r2SCAN+rVV10 gives the band of the scissor of CH2 bonded to C and N (mixed with the antisymmetric deformation of CH3 bonded to C; antisymmetric deformation of CH3 bonded to N; the lower in wavenumber of 2 such; one mode per cell) at the reacting site before the step O-H* + (O)2Hf(NEtMe)2* → (O)3Hf(NEtMe)* + HNEtMe (earlier: Hf(NEtMe)4 binds at O-H and loses NEtMe as HNEtMe, then the grafted group loses NEtMe as HNEtMe to another O-H) on a-SiO₂ with 4.1 surface OH sites per nm² (lateral cell size 1.5 nm²) (remark: one small patch, and a learned potential made the glass) a weight of the assigned motion in the band of 41 %.